Calculated properties

Au8Ge (I4/mmm, no. 139), Ge_Au^0 defect (next to 11 Au and 1 Ge), 27-atom cell, Ge-rich; GGA-PBEsol; energy of formation: 0.09 eV
PtPd3Bi8 (R-3), neutral Bi interstitial, 24-atom cell, from the pure elements; r²SCAN (remark: doubtful: the cells may differ in a second way, such as a distortion that only some of them made, so their differences needn't come from the stated change); energy of formation: 2.74 eV